Q: What does DFT-r2SCAN give for Bi2O6Sr [P-31m, #162]?
A: The gap slope with pressure is 29.9 meV/GPa, the calculated gap slope with log volume is -2.20 eV, the calculated least direct gap slope with log volume is -2.29 eV and the hydrostatic bulk modulus is 73.4 GPa.

Q: What does r2SCAN+U give for CaGa2MoO6 [C2/c]?
A: The mean Bader basin volume (Ca) is 11.3 Å³, the mean Bader basin volume (Ga) is 8.9 Å³, the mean Bader basin volume (Mo) is 10.8 Å³ and the mean Bader basin volume (O) is 13.9 Å³.

Task: estimate the DFT-r2SCAN result for the 121Sb Mössbauer spectrum of Cu3La2PdSb4 [P-4m2, #115].
Answer: mean isomer shift against InSb 0.57 mm/s

Q: What does DFT-r2SCAN give for Ca2AgSn8 [P4/mmm]?
A: The absorption of a small sphere in water (400 to 700 nm) is 11 μm²/μm³ and the absorption of a small sphere in water (700 to 1350 nm) is 1.9 μm²/μm³.